First-principles data

Compound	Symmetry	Case	Method	Remark	Result
bare Ir(111)	-	C atom (bonded to 3 H and Si; one of 3 alike) of intact adsorbed SiMe3Cl, coverage 0.98 per nm²	r2SCAN ΔSCF on r2SCAN+rVV10 geometries	its lab check passed, but had no case like this; at best metastable, as a reacted form is lower	binding energy E$_{b}$ of the carbon 1s level with respect to the Fermi energy after calibration to one experimental line 283.89 eV
gas-phase dissociation GaCpMe2 → GaMe2 + Cp	-	-	PBE0-D3(BJ)//ωB97X-D3(BJ)	not checked against measurements	bond dissociation energy at 0 K 2.89 eV
adsorbate-free Si$_{0.5}$Ge$_{0.5}$(100) with p(2×2) dimer buckling	-	recoil ejection of Si from the surface, kick along the outward normal to the Si atom, which has 2 Si-Ge and 1 Si-Si bonds to the surface and lies 0.90 Å below the highest atom, 1.22 nm² cell at 0 K	r2SCAN molecular dynamics	not checked against measurements	est. post-escape outward K.E. of Si (recoil energy 6.718 eV) 0.12 eV; est. post-escape outward K.E. of Si (recoil energy 8.783 eV) 2.43 eV
interstitial H in amorphous In-Ga-Zn oxide (In:Ga:Zn = 3:1:2)	-	168-atom sample no. 2	HSE06 (relaxed in HSE06) + transition-state theory with r2SCAN prefactors	a learned potential made the glass; the activation energy is too high, to judge by measurements; the highest saddle's energy is only estimated	diffusion activation energy of the defect (charge state +1, 100–400 °C) 1.55 eV; log10 of the diffusion pre-exponential factor D$_{0}$ in cm²/s, charge state +1, 100 to 400 °C -1.0
a-InGaZnO$_{4}$	-	O atom (bonded to 1 Ga and 2 Zn; 2.93 Å from the defect) at an O vacancy holding one H (charge -1; as H on metal; the missing O was bonded to 1 In and 3 Zn; nearest metals Zn at 1.7 Å, Zn at 1.9 Å, Zn at 2.6 Å, In at 3.1 Å and Ga at 3.3 Å)	r²SCAN	such values missed their lab check; a learned potential made the glass; metals trap two of the electrons, and in HSE06 such forms are almost never as stable as charge +1	nuclear quadrupole coupling constant C_Q of ¹⁷O 4.78 MHz; electric field gradient asymmetry parameter 0.50
N_O in amorphous In-Ga-Zn-O (In:Ga:Zn = 1:1:2)	-	O site originally coordinated by Ga (1.90 Å), two Zn (2.08 and 2.25 Å) and In (2.09 Å)	HSE06 (relaxed in HSE06)	a learned potential made the glass; not checked against measurements, and a related check on crystals missed; one site in one model	donor ionization energy (+1/0) 1.48 eV; (0/-1) acceptor level below the conduction band 1.57 eV; (+1/-1) transition level above the valence band 1.03 eV; (+1/0) donor level above the valence band 1.07 eV; acceptor ionization energy (0/-1) 0.99 eV
monoclinic diarsenic triselenide	P2$_{1}$/c, monoclinic	W$_{i}$ defect	r2SCAN+rVV10 with HSE06 band edges	a lower state may be missing; spin-orbit coupling matters here, and is left out; less sure for a partly filled d or f shell	(+2/+1) double donor level above the valence band 0.49 eV; (+2/+1) double donor level below the conduction band 1.51 eV; (+1/0) donor level above the valence band 0.89 eV; donor ionization energy (+1/0) 1.10 eV; (0/-2) transition level above the valence band 1.51 eV; (0/-2) transition level below the conduction band 0.49 eV
amorphous In-Ga-Zn oxide (In:Ga:Zn = 2:1:1)	-	O atom (bonded to 1 In, 1 Ga and 1 Zn; 3.78 Å from the defect) at an O vacancy (charge +2; the missing O was bonded to 1 In, 2 Ga and 1 Zn; nearest metals Ga at 2.1 Å, Ga at 2.2 Å, In at 2.7 Å, Ga at 3.0 Å and Zn at 3.1 Å)	r²SCAN	such values missed their lab check; a learned potential made the glass; includes a lasting rearrangement of the glass	nuclear quadrupole coupling constant C_Q of ¹⁷O 4.69 MHz; electric field gradient asymmetry parameter 0.51
amorphous Si$_{3}$N$_{4}$ with 4.3×10¹⁴ cm⁻² NH$_{2}$ and 4.3×10¹⁴ cm⁻² NH	-	reaction N-H* + HfCl4 → N-HfCl3* + HCl at a full inhibitor layer of methanesulfonic acid (bound by MeSO3H + NH2* → CH3SO3* + NH3; 3.4 per nm²), supercell area of 1.16 nm²	HSE06-D3(BJ)//r2SCAN+rVV10	not checked against measurements; its edge-sharing tetrahedra may be unusually reactive; one patch of a glass that a learned potential made; the slab has a lower form	ΔE$_{TS}$ (vs. separated reactants) 0.73 eV; ΔE‡ (from the adsorbed state) 2.24 eV; shift of the transition-state energy by the inhibitor, inhibited less uninhibited surface, each at its best site 2.23 eV; reaction energy from the separated reactants to the adsorbed products -0.49 eV; reaction energy from the separated reactants to the separated products -0.19 eV
Mo(HN(CH3)2)(N(CH3)2)2N adsorbed on Mo/N-terminated β-Mo2N(001)	-	-	RPBE//rev-vdW-DF2	the same calculation in rev-vdW-DF2 missed its lab check	formation energy (reference phases: Mo(s), CH$_{4}$(g), NH$_{3}$(g), H$_{2}$(g)) 6.39 eV
Ru(tmm)(CO)3 adsorbed on Ru(0001) precovered with 3.1 tmm per nm²	-	1.59 nm² cell, tmm: trimethylenemethane	rev-vdW-DF2	a rough estimate, and no saddle; the path's top lies elsewhere	penetration energy of the molecule through the preadsorbed layer vs. gas phase 0.89 eV
gaseous IrOF2⁺	-	singlet, cation of: difluorooxoiridium	B2GP-PLYP-D3(BJ)//ωB97X-D3(BJ)	-	singlet–triplet electronic energy gap (E$_{T}$ − E$_{S}$) 0.58 eV
a-HfO$_{2}$ with an OH site density of 6.7 sites/nm²	-	(cyclopentadienyl)tris(dimethylamido)hafnium adsorbed on a full inhibitor layer of butylamine (bound by BuNH2 + OH* → C4H10N* + H2O; 4.2 per nm²), less one molecule per cell,, in-plane cell area 1.19 nm², pressure of the gas 10 Pa	transition-state theory on ωB97M-V//r2SCAN+rVV10	not checked against measurements; one patch of a glass that a learned potential made; with estimated vibrations	log10 θ$_{eq}$ of the intact molecule at 250 °C, neglecting reactions -7.1
Si-substituted rutile TiO$_{2}$ (1 Si_Ti per 8-f.u. cell)	-	(110)-oriented film under +2% biaxial strain, space group P1, axes of the ideal rutile cell with a ≤ b	LDA	not checked against measurements; functionals disagree on how polar it is; for one orientation of the dopants; undoped rutile TiO2 comes out much too soft; includes local shifts around the defects	mean polar displacement Δ_Ti along a 0.011 Å; b component of the average Ti polar displacement 0.015 Å; average c-axis polar displacement of titanium atoms 0.035 Å
4H-carborundum	-	As$_{Si}$–v$_{C}$ pair, on a hexagonal Si lattice site and a quasi-cubic C lattice site, total spin moment 1 μB in the 0 charge state and 0 μB in the -1 charge state	r²SCAN	such energies were too low in their lab check	vertical PL energy, conduction band electron captured by the defect at q = 0 0.07 eV; E$_{abs}$ for electron photoemission to the conduction band from q = -1 (vertical) 1.09 eV; vertical optical emission energy, defect to valence band, charge -1 before capture 1.52 eV; vertical photoionization energy for hole emission from charge state 0 2.54 eV
lone Au atom on unsupported monolayer 1H-MoS$_{2}$ with one S vacancy on the upper face, under 6% in-plane biaxial tension	-	adsorbed from above	r2SCAN+rVV10	-	Bader charge on the Au atom -0.28 e; Hirshfeld atomic spin moment, Au 0.07 μ_B; total spin moment of the cell 1 μ_B; nearest-neighbor Au–Mo distance 2.72 Å
titanium trialuminide	I4/mmm, tetragonal	fluorine displaced off-center from the titanium lattice site, tetragonal D0_22-ordered, space group I4/mmm (No. 139)	RPBE + defect scattering theory	not checked against measurements	Δρ$_{0}$,avg/c in the dilute limit 43.1 μΩ cm per at.%
clean Si(001)-(2×1) with one subsurface Sn atom just below the reaction site	-	reaction PH3(g) → PH2* + H* (dissociative adsorption) at the two atoms of one dimer (bare Si and bare Si), surface supercell of 2.36 nm²	r2SCAN+rVV10	this method missed its lab check on barriers	relative energy of the transition state (zero = separated reactants) -0.56 eV; barrier for the reverse reaction 1.79 eV
Zn(C2H5)2 adsorbed on Mo(110) precovered with 8.0 Cl per nm²	-	1.12 nm² cell	optB88-vdW//rev-vdW-DF2	the same calculation in rev-vdW-DF2 missed its lab check on clean surfaces; the layer rearranges into a higher form than its reference, and a lower one may exist; an adsorbed state may be short-lived; it may split as it lands	change in adsorbate binding energy from the clean surface (positive = weakened, negative = strengthened) 1.19 eV
bare (0001) face of cobalt	-	bis(cyclopentadienyl)cobalt adsorbed on a full inhibitor layer of aniline (bound by aniline → C6H6N* + ½ H2; 2.0 per nm²), less one molecule per cell,, supercell area of 1.47 nm²	r2SCAN+rVV10	-	shortest distance from the molecule's H to the surface's Co 2.55 Å; height of the precursor's Co relative to the undisturbed layer's topmost non-H atom 2.3 Å; adsorbate net charge from Bader analysis 0.25 e
an O vacancy with added 2 F near the interface of amorphous Al2O3 on amorphous InGaZn4O7	-	6.4 Å into the amorphous InGaZn4O7 from interface 1	HISS	one site in one model; a lower structure may be missing; not checked against measurements	total energy gain from adding 2 free F atoms, with the Fermi level at the top of the valence band of amorphous InGaZn$_{4}$O$_{7}$ 4.17 eV; energy released on binding 2 free F atoms, for E$_{F}$ at mid-gap of amorphous InGaZn$_{4}$O$_{7}$ 7.57 eV
Ni-terminated δ-Ni$_{2}$Si(100) with C substituted for one Si atom 3.5 Å below the surface	-	indices refer to a cell with b < a < c	r2SCAN+rVV10 on rescaled rev-vdW-DF2 geometries	the same calculation in rev-vdW-DF2 missed its lab check on pure metals; the clean slab may be magnetic	ΔE$_{f}$(C_Si) vs. CH$_{4}$(g) − 2 H$_{2}$(g) and solid Si 4.46 eV
zinc-blende gallium monoarsenide	-	N$_{As}$–v$_{As}$ pair, charge 0, spin 1/2, about C1 symmetry, nucleus: Ga with 4 As at 2.45 to 2.46 Å, 4.08 Å from the atom with the most spin	PBEsol on HSE06 geometries	this charge is never the stable one; the isotropic part lacks core polarization	gallium-69 contact hyperfine constant 77.2 MHz; Ga-69 dipolar hyperfine constant A$_{dip}$ (A∥ = A$_{iso}$ + 2A_dip) 4.55 MHz
a-SiO$_{2}$ with an OH site density of 4.1 sites/nm²	-	reaction O-H* + Hf(MeCp)2Me(OMe) → O-Hf(MeCp)2(OMe)* + CH4 (Hf(MeCp)2Me(OMe) = methoxo(methyl)bis(methylcyclopentadienyl)hafnium) at a full inhibitor layer of acetic acid (bound by AcOH + OH* → C2H3O2* + H2O; 3.4 per nm²), in-plane cell area 1.45 nm², pressure of the gas 10 Pa	transition-state theory on HSE06-D3(BJ)//r2SCAN+rVV10	not checked against measurements; a spectator ligand has slipped on or left its metal; one patch of a glass that a learned potential made; the slab has a lower form; with estimated vibrations	log10 of the rate constant of the reverse reaction in s⁻¹ at 250 °C -4.4